Calculations on InGaSeTe (Fmmm) with RPBE (remark: doubtful: so small a gap may close between the k-points) yield a calculated Eg of 0.1 eV.

Calculations on ordered GaP0.6As0.4 (R3m) (-1% uniaxial strain parallel to [0001]) with GFN1-xTB (tight binding) yield a strain energy of 0.809 meV/atom and a uniaxial stress (+ tensile, − compressive) of -1.112 GPa.

Calculations on CaAl2ZrO6 (P4/mmm) with SCAN yield a mh* (harmonic average over directions) of 0.790 m_0.

Calculations on zinc blende BP (F-43m) with r2SCAN+D3(BJ) yield a Voigt–Reuss–Hill shear modulus of 178.6 GPa, an isotropic Young's modulus in the Voigt–Reuss–Hill (VRH) scheme of 399.1 GPa, an elastic tensor component C11 of 369.2 GPa, an elastic tensor component C12 of 75.98 GPa and an elastic tensor component C44 of 203.8 GPa. In the lab, it shows a shear modulus of 136 GPa, a Young's modulus of 324 GPa, a C11 of 315 GPa (293 K), a C12 of 100 GPa (293 K) and a C44 of 160 GPa (zincblende, 298 K, Brillouin scattering).

With SevenNet-0 (machine-learned potential), we obtain for Sc4ZnPb (P-6m2) a heat of formation of -0.3 eV/atom.

Calculations on SnSi3Ge4 (P-43m) (+2% biaxial strain in the (001) plane, other dimensions held) with PBEsol (remark: without LO-TO splitting) yield a highest-frequency Γ mode without LO–TO splitting of 362 1/cm.

Calculations on HfTiPtSe6 (P3m1) with PBE+D3(BJ) yield a volume per atom of 22 Å3/atom.

Calculations on MnCdC2O6 (R-3) (on the lattice of MnFeC2O6) with HSE03 yield a maximum local spin moment of 4.153 μB.

With PBE, we obtain for RuCo4Si10 (R-3m) (+3% uniaxial strain along [0001]) a lattice parameter along the a axis of 3.748 Å, a unit cell dimension c of 49.60 Å, a density of 5.098 g/cm³, a nearest-neighbor distance averaged over all atoms of 2.324 Å, a smallest first-neighbour distance of ruthenium of 2.468 Å and a longest center-to-vertex distance in the Ru coordination polyhedron of 2.612 Å.

With PBEsol, we obtain for a sheet of Ge2SSe (remark: without LO-TO splitting) a highest-frequency Γ mode without LO–TO splitting of 312 1/cm.

Calculations on YAlN2 (C2) with PBEsol yield an avg. NN distance at the Y site (3 neighbors) of 2.220 Å.

With r2SCAN, we obtain for Mg2PbSe2S (Cmc2_1) a mh* (harmonic average over directions) of 1.165 m_0.